Task: estimate the HSE result for SrMgZnGa2 (I-4m2) (remark: doubtful: it includes the strain energy of another functional's geometry).
Answer: formation energy -0.35 eV per atom